Formula	Space group	Method	Remark	Compression modulus [GPa]
LaCuZnGa2	I-4m2, no. 119	PET-OMat-S (machine-learned potential)	-	75
Lu3TlC	Pm-3m, no. 221	PBEsol	-	93
ordered Al0.25In0.75As0.25Sb0.75	Pmm2, no. 25	PBEsol	-	47
In2Ga5P3Bi4	R3m, no. 160	PET-OMat-S (machine-learned potential)	-	43
Ti5Cu3	P4/mmm, no. 123	MACE-MPA-0 (machine-learned potential)	-	134
ordered AlP0.5As0.5	R3m, no. 160	GFN1-xTB (tight binding)	-	69
half-Heusler ZrPdSn	-	PET-OMAD-S (machine-learned potential)	-	123
IrCo3Si4	R3, no. 146	r²SCAN	-	250
TiCu5	Cmmm, no. 65	EAM (force field)	doubtful: it relaxed to a cell whose proportions differ from the given one's by over 8%	63
half-Heusler TiPtGe	F-43m, no. 216	PBEsol	-	168
RbCuS	P63/mmc	LDA	-	53
Cr3Si-type Nb3Rh	-	r²SCAN	-	215